Simulation summary

[r2SCAN on r2SCAN+rVV10 geometries] a free-standing (-111) film of 6 cation layers cut from monoclinic (P21/c) ZrO2, bare, doped with 2 In for Zr and 1 O vacancy per 44 Å² cell, dopants in the middle layers (remark: not checked against measurements): dopant solution energy per In atom, bixbyite In2O3 consumed and monoclinic ZrO2 released = 1.002 eV per In, doping-induced change in vacuum-level offset (absolute value) = 0.12 eV
[PBEsol on r2SCAN+rVV10 geometries] free-standing Hf0.5Zr0.5O2 slab (parent phase: tetragonal P42/nmc, orientation: (101), cation layers: 6), indexed on a 3.6 × 3.6 × 5.2 Å cell, Hf and Zr in alternate planes, bare, doped with 2 In for Hf and 1 O vacancy per 45 Å² cell, dopants in the outermost cation layer (remark: not checked against measurements; includes the doped film's leaving its phase): dopant solution energy per In atom, bixbyite In2O3 consumed and monoclinic HfO2 released = -0.277 eV per In, dopant-induced shift in the vacuum-level step ΔE_vac (dopant side minus far side) = 1.68 eV
[r2SCAN+rVV10] a free-standing (10-10) film of 6 cation layers cut from wurtzite (P63mc) GaN, 2×1 cell, bare, doped with 1 In for Ga per 33 Å² cell, dopants in the outermost cation layer (remark: not checked against measurements): solution energy (taking up wurtzite InN and giving off wurtzite GaN) = 0.099 eV per In, dopant-induced shift in the vacuum-level step ΔE_vac (dopant side minus far side) = -0.51 eV
[one-shot HSE06 on r2SCAN+rVV10 orbitals and geometries] (0001)-cut slab of B4 (wurtzite, P63mc) AlN with 7 cationic layers and vacuum on both sides, 2×2 cell, with 3 × (OH⁻ added on the positive face and H⁺ added on the negative face), doped with 1 In for Al per 33 Å² cell, dopants in the middle layers (remark: not checked against measurements): solution energy (taking up wurtzite InN and giving off wurtzite AlN) = 0.770 eV per In